Computed values

r²SCAN + dilute-defect thermodynamics run on tetragonal Al3Os2 (I4/mmm), antisite Al on the Os sublattice (remark: not checked against measurements) finished: effective formation energy at low temperature (stoichiometric crystal) = 1.32 eV
DFT-PBEsol run on (2×1) reconstruction of clean Si(001), band of the umbrella of CH3 bonded to Si (one mode per cell) at the reacting site after the step SiH3CH3(g) → SiH2CH3* + H* (at the two atoms of one dimer (bare Si and bare Si)), slab model with a cell area of 2.4 nm² (remark: not checked against measurements; the product may have lower forms; rough, from few k-points) finished: infrared intensity (per cell, summed over both in-plane directions) = 3.0 km/mol
rev-vdW-DF2 run on 3-atom tin nucleus on the clean MgO(100) surface, most stable configuration found, no reaction with the surface (remark: the same calculation in r2SCAN+rVV10 missed its lab check; the program warned about an electronic state) finished: binding energy per atom against free atoms (positive if bound) = 2.37 eV
RPBE run on Σ51 (772)[1-10] symmetric tilt grain boundary in bcc Ta (remark: not checked against measurements; may depend on the cell's size) finished: work of separation = 3.63 J/m²